At the r2SCAN level, a (100)-oriented skutterudite iridium triphosphide surface (terminated by half a plane of P over P and Ir) shows a surface energy σ of 1.63 J/m2.
According to r²SCAN with HSE06 band edges, an interstitial P atom in 4H-carborundum (remark: further charges may be stable) has a free-to-bound emission linewidth at 300 K (hole capture in charge state -1) of 0.50 eV.
According to r²SCAN with HSE06 band edges, interstitial H in Ba3ZnNb2O9 (space group P-3m1) has a free-to-bound emission linewidth at 300 K (hole capture in charge state 0) of 0.62 eV.
At the r2SCAN level, a self-trapped electron in Zn7P10 (space group Fdd2) (remark: no self-trapped carrier was found) shows an E_trap of 0.00 eV.
At the r2SCAN level, a (101)-oriented BaSrHf2O6 surface (space group I-42m, tetragonal) (terminated by half a plane of BaO over O) shows a surface energy σ of 1.66 J/m2.
According to r2SCAN, a single molybdenum impurity atom in famatinite-type Cu3AsSe4 (remark: it replaces As) has a solution energy referenced to the solute chemical potential at saturation of 1.14 eV, a ΔV of -1.1 Å³ per solute atom and a magnetic moment of the solute atom of 0.6 μ_B.
At the r²SCAN with HSE06 band edges level, a B dopant on a Ge site in Ge5Si11 (space group Cm, monoclinic) (site 2a at 0.53 0 0.61, in the growth that favours it most) shows an energy of defect formation with the Fermi level at the gap centre of 0.62 eV.
According to r²SCAN with HSE06 band edges, antisite Zr on the W sublattice in cubic zirconium tungstate (space group P2_13, cubic) (site 4a at 0.85 0.85 0.85) has an unpaired-electron count n_unp at a net charge of +3 of 1, an unpaired-electron count n_unp at a net charge of +2 of 0.00, an unpaired-electron count n_unp at a net charge of +1 of 1, an unpaired-electron count n_unp at a net charge of 0 of 0.00 and an unpaired-electron count n_unp at a net charge of -2 of 0.00.
At the r2SCAN level, a (101)-oriented Sr5InGe2 surface (space group I4/mcm, tetragonal) (terminated by half a plane of In over Sr) shows a displacement of surface indium atoms away from the middle of the slab of -0.36 Å.
At the r²SCAN with HSE06 band edges level, a La dopant on a Hg site in Hg2Ge2AsP3 (space group C2, monoclinic) shows a (+/0) level relative to the valence band maximum of 0.49 eV and a donor ionization energy (+/0) of 0.00 eV.
According to HSE06, the complex formed by a Ga dopant on a Si site and a Sb dopant on a Si site in zinc-blende SiGe (space group F-43m, cubic) (an ordered alloy) has an E_bind for E_F at the VBM (isolated defects minus complex) of 0.29 eV, an E_bind for E_F at midgap (isolated defects minus complex) of 0.29 eV, an E_bind for E_F at the CBM (isolated defects minus complex) of 0.29 eV and an E_bind for neutral defects (isolated defects minus complex) of 1.38 eV.
At the r2SCAN level, the complex formed by an O dopant on an As site and a Te dopant on an As site in zinc-blende aluminium arsenide (space group F-43m, cubic) (remark: the host may rearrange around O_As–Te_As(0)) shows a (2+/0) level relative to the valence band maximum of 0.69 eV.